Compound	Case	Functional	Remark	Result
amorphous indium gallium zinc oxide with an atomic ratio of In:Ga:Zn = 2:1:3	O atom (bonded to 2 In, 1 Ga and 1 Zn; 3.89 Å from the defect) at an O vacancy (charge +2; the missing O was bonded to 3 In and 1 Zn; nearest metals In at 2.1 Å, In at 2.4 Å, In at 2.7 Å, Zn at 2.8 Å and Zn at 3.4 Å)	LAK on r2SCAN geometries	such values missed their lab check; a learned potential made the glass; includes a lasting rearrangement of the glass	oxygen-17 quadrupolar coupling C_Q 2.32 MHz
amorphous indium gallium zinc oxide with an atomic ratio of In:Ga:Zn = 2:1:2	O atom (bonded to 1 In, 1 Ga and 1 Zn at 1.80 to 2.20 Å), undefected host, quenched structure no. 7	r2SCAN	such values missed their lab check; a learned potential made the glass; the sign means little, as η is near 1	oxygen-17 quadrupolar coupling C_Q 3.64 MHz; ηQ 0.95
a-In-Zn-O (cation ratio In:Zn = 1:2)	O atom (bonded to 5 Zn at 2.01 to 2.20 Å), undefected host, quenched structure no. 3	r2SCAN	such values missed their lab check; a learned potential made the glass	oxygen-17 quadrupolar coupling C_Q 2.53 MHz; ηQ 0.42
amorphous In-Ga oxide (In:Ga = 1:5)	O atom (bonded to 3 Ga; 2.91 Å from the defect) at an O vacancy holding one H (charge -1; as H on metal; the missing O was bonded to 1 In and 2 Ga; nearest metals In at 1.8 Å, Ga at 2.0 Å, Ga at 2.2 Å, Ga at 3.3 Å and Ga at 3.5 Å)	r2SCAN	such values missed their lab check; a learned potential made the glass; metals trap two of the electrons, and in HSE06 such forms are almost never as stable as charge +1	oxygen-17 quadrupolar coupling C_Q 5.34 MHz; ηQ 0.36
a-In-Zn-O (cation ratio In:Zn = 5:1)	O atom (bonded to 4 In; 3.55 Å from the defect) (the higher in coupling of 2 such) at interstitial H (charge -1; as H on metal; nearest metals In at 1.8 Å, Zn at 1.9 Å, In at 2.8 Å, Zn at 2.9 Å and In at 2.9 Å)	r2SCAN	such values missed their lab check; a learned potential made the glass; usually not the lowest form at this charge	oxygen-17 quadrupolar coupling C_Q 3.15 MHz; ηQ 0.61
amorphous indium gallium zinc oxide with an atomic ratio of In:Ga:Zn = 2:1:1	O atom (bonded to 3 In and 1 Zn; 3.97 Å from the defect) at an O vacancy with one H 2.3 Å away (charge -1; as H on metal; the missing O was bonded to 1 In, 1 Ga and 1 Zn; the metals nearest to the vacant site are Ga at 1.6 Å, In at 1.8 Å, Zn at 2.6 Å, Zn at 2.9 Å and Ga at 3.4 Å)	LAK on r2SCAN geometries	such values missed their lab check; a learned potential made the glass; metals trap two of the electrons, and in HSE06 such forms are almost never as stable as charge +1	oxygen-17 quadrupolar coupling C_Q -1.55 MHz
amorphous In-Zn oxide (In:Zn = 1:5)	O atom (bonded to 2 In and 2 Zn; 2.87 Å from the defect) at an O vacancy holding two H (charge 0; as two H on metals; the missing O was bonded to 2 In and 2 Zn; nearest metals Zn at 2.1 Å, Zn at 2.1 Å, In at 2.2 Å, In at 2.8 Å and Zn at 3.2 Å)	HSE06 on r2SCAN geometries	such values missed their lab check; a learned potential made the glass	oxygen-17 quadrupolar coupling C_Q 2.76 MHz
a-In-Ga-O (cation ratio In:Ga = 1:1)	O atom (bonded to 2 In and 1 Ga; 3.12 Å from the defect) at interstitial H (charge -1; as a hydroxyl; nearest metals Ga at 2.5 Å, In at 2.5 Å, In at 2.7 Å, In at 2.7 Å and In at 2.8 Å)	r2SCAN	such values missed their lab check; a learned potential made the glass; it may ionize in a larger cell; metals trap two of the electrons, and in HSE06 such forms are almost never as stable as charge +1; includes a lasting rearrangement of the glass	oxygen-17 quadrupolar coupling C_Q 5.26 MHz; ηQ 0.45
a-In-Ga-O (cation ratio In:Ga = 3:1)	O atom (bonded to 3 In and 1 Ga; to 2 In and 2 Ga without the defect; 3.59 Å from the defect) at an O vacancy holding one H (charge +1; as H on metal; the missing O was bonded to 2 In and 2 Ga; nearest metals Ga at 1.9 Å, In at 2.3 Å, Ga at 2.4 Å, In at 2.5 Å and Ga at 3.4 Å)	HSE06 on r2SCAN geometries	such values missed their lab check; a learned potential made the glass; the structure isn't a minimum in HSE06; includes a lasting rearrangement of the glass	oxygen-17 quadrupolar coupling C_Q -3.23 MHz
a-In-Ga-O (cation ratio In:Ga = 1:2)	O atom (bonded to 3 Ga; 3.51 Å from the defect) at interstitial H (charge -1; as H on metal; nearest metals Ga at 1.5 Å, Ga at 2.5 Å, Ga at 3.0 Å, Ga at 3.1 Å and Ga at 3.3 Å)	r2SCAN	such values missed their lab check; a learned potential made the glass; usually not the lowest form at this charge	oxygen-17 quadrupolar coupling C_Q 5.60 MHz; ηQ 0.23
amorphous indium gallium zinc oxide with an atomic ratio of In:Ga:Zn = 5:1:6	O atom (bonded to 1 In, 1 Ga and 1 Zn; 2.75 Å from the defect) at interstitial H (charge -1; as a hydroxyl; nearest metals Zn at 2.5 Å, Zn at 2.6 Å, Ga at 2.7 Å, In at 2.7 Å and In at 2.8 Å)	LAK on r2SCAN geometries	such values missed their lab check; a learned potential made the glass; it may ionize in a larger cell; metals trap two of the electrons, and in HSE06 such forms are almost never as stable as charge +1; includes a lasting rearrangement of the glass	oxygen-17 quadrupolar coupling C_Q 3.33 MHz
a-Ga-Zn-O (cation ratio Ga:Zn = 2:1)	O atom (bonded to 2 Ga and 1 Zn; 3.83 Å from the defect) at interstitial H (charge -1; as a hydroxyl; nearest metals Ga at 2.4 Å, Ga at 2.4 Å, Ga at 2.7 Å, Zn at 2.8 Å and Ga at 3.1 Å)	r2SCAN	such values missed their lab check; a learned potential made the glass; metals trap two of the electrons; includes a lasting rearrangement of the glass	oxygen-17 quadrupolar coupling C_Q 4.69 MHz; ηQ 0.82